Compound & Symmetry & Functional & Result \\
\hline
In-Ga-Sn compound InGaSn$_{5}$ & P4/mmm & r2SCAN & permittivity at 633 nm (ε1) -41; permittivity at 633 nm (ε2) 27 \\
Cu$_{3}$MgMn$_{4}$O$_{12}$ (copper magnesium manganese oxide) & Im-3 & r2SCAN+U & theoretical least direct gap 0.81 eV \\